Compound; Case; Theory; Remark; ⁶⁷Zn Fermi contact parameter a [MHz]; Zn-67 anisotropic HFCC A_dip (A∥ = A_iso + 2A_dip) [MHz]
wurtzite zinc oxide; Pt incorporated on the Zn sublattice, charge +2, spin 1, about C3v symmetry, nucleus: Zn with 4 O at 1.94 to 2.02 Å, 3.36 Å from the atom with the most spin, mean of 6 alike; DD-PBE0 on HSE06 geometries; "the ground state is unsure; the isotropic part lacks core polarization"; -1.13; 0.64